{"formula": "AlAs3In4P2(010) surface", "sg": "Cm, no. 8", "case": "6.3 Å thick", "xc": "PBEsol", "VBM depth below vacuum [eV]": 5.2}
{"formula": "Y2Se3 (yttrium(III) selenide)", "sg": "C2/c, no. 15", "case": "(010) face, 12.0 Å thick", "xc": "HSE06", "VBM depth below vacuum [eV]": 6.1}